Compound  Functional  Remark  log10 of the site-normalized backward rate constant in s⁻¹ at unit coverages, 300 °C
the reaction TaCl5* + AlI3* → AlClI3* + TaCl4* on Al-terminated Al3Ta(110)  harmonic transition-state theory on r2SCAN+rVV10//rev-vdW-DF2  the same calculation in rev-vdW-DF2 missed its lab check on barriers; a bond is so stretched that an adsorbate may be little more than its pieces; the program warned about an electronic state; the path may rise further; a much lower path may exist; only an estimate, as no saddle converged; further bonds break past the saddle  -4.9